{"compound": "Ag1 Cu1 Fe2 O4", "space_group": "P-6m2", "system": "Au_Ag center, substituted fraction x = 1/4", "method": "HSE06", "computed widest gap near the Fermi level [eV]": 1.557, "computed gap between filled and empty levels [eV]": 1.557, "net spin moment of the cell [μB]": 40, "largest spin moment on one atom [μB]": 4.218}